MnSeO₄·5H₂O(011) surface (#2), outermost layer O (out of OH), subsurface half a layer of H, H (out of OH) and H, from the bulk band edges by HSE => VBM depth below vacuum 6.85 eV
C₁₄H₁₈Cu₂N₂O₁₄(010) surface (#2), outermost layer half a layer of H, subsurface HO (out of HO₂N), CuO (out of CuCHO), O, HO, O (out of HO) and 2 C, from the bulk band edges by HSE => VBM depth below vacuum 7.63 eV
BaGeS₃(100) surface (#14), outermost layer S, subsurface Ba, from the bulk band edges by r²SCAN+rVV10 => VBM depth below vacuum 5.65 eV
Ag₃Ga₂AlSe₆(110) surface (#82), outermost layer 3 Se, subsurface Ag₃Ga₃, from the bulk band edges by r²SCAN => VBM depth below vacuum 5.76 eV
Ag₂CuAsO₄(112) surface (#1), outermost layer half a layer of O, subsurface O, O and O, from the bulk band edges by r²SCAN => VBM depth below vacuum 5.77 eV
HgZnS2 (Cm), (30-1) surface, ending in S over Hg2Zn2S3, from the bulk band edges by HSE => VBM depth below vacuum 6.33 eV
KNaTeO₃·3H₂O(101̄0) surface (#159), outermost layer half a layer of Te₂O₂, subsurface H, from the bulk band edges by r²SCAN => VBM depth below vacuum 6.08 eV
SrVHTeO₆(100) surface (#14), outermost layer SrHO, subsurface O, from the bulk band edges by HSE => VBM depth below vacuum 7.11 eV
Sc₂TeSe₂(011) surface (#71), outermost layer Se, subsurface Sc, from the bulk band edges by r²SCAN+rVV10 => VBM depth below vacuum 5.54 eV
Ba2FeTaO6 (Fm-3m), (111) surface, ending in half a plane of Fe over BaO3, from the bulk band edges by HSE => VBM depth below vacuum 4.93 eV
Tl₄Nb₂S₁₁(001) surface (#2), outermost layer Tl, subsurface S, from the bulk band edges by r²SCAN+rVV10 => VBM depth below vacuum 5.17 eV
BiNbO4 (C2/c), (11-1) surface, ending in O (out of BiO) over Bi (out of BiO) and O, from the bulk band edges by r²SCAN => VBM depth below vacuum 6.19 eV